Simulation summary

Fe5Ag4Ni (space group Pmmm) was studied in DFT (r2SCAN), where its density of states within about 0.4 eV of the Fermi energy equals 0.651 states/eV per atom, its degree of spin polarisation around E_F equals -60.76 % and its largest single-site spin moment (m_max) equals 3.047 Bohr magnetons.
An As-on-S substitution (AsS) (site 1 of 3) in AlCrLa₃S₇ (space group P6₃) (1/14 substitution) was studied in r2SCAN+rVV10, where its net magnetic moment of the simulation cell (spin only) equals 7 Bohr magnetons and its largest single-site spin moment (m_max) equals 3.253 Bohr magnetons.
Within DFT (PBEsol), the (010) surface of PuNiC2 (space group Amm2) (9.0 Å film) is found to have a net spin moment of 1.36 μB per atom.
HfZrMoO6 (space group Cm) was studied in DFT (r2SCAN), where its mean bond length at the Zr site for 7-fold coordination equals 2.163 angstrom and its mean bond length at the Hf site for 7-fold coordination equals 2.144 angstrom.
Within BEEF-vdW, the (1 1 1) facet of BPd₆Zn₂ (space group Fm-3m) (13.7 Å thick film) (remark: doubtful) is found to have a work function of 4.95 eV.
Within DFT (PBEsol), CdCu₄HgSn₂Te₈ (space group Amm2) is found to have a ΔE_f of -0.15 eV per atom.
Within PET-OMat-S (machine-learned potential), a W-on-Ti substitution (WTi) in Co₇Ge₆Ti₄ (space group Im-3m) (1/8 substitution) is found to have a substitutional energy of 2.33 eV.
Cl substituting for O in Ra2ScPtO6 (space group Fm-3m) (1 in 24) was studied in optB86b-vdW (remark: doubtful: it includes the strain energy of another functional's geometry), where its substitutional energy equals 1.53 eV.